First-principles data

| Formula | Case | Functional | Remark | C_Q(¹⁷O) [MHz] |
|---|---|---|---|---|
| glassy InGaZnO₄ | O atom (bonded to 1 In and 3 Zn; 2.74 Å from the defect) at interstitial H (charge -1; as H on metal; nearest metals In at 1.9 Å, In at 2.0 Å, Zn at 3.3 Å, Zn at 3.3 Å and Ga at 3.3 Å) | HSE06 on r²SCAN geometries | such values missed their lab check; a learned potential made the glass; usually not the lowest form at this charge | 1.64 |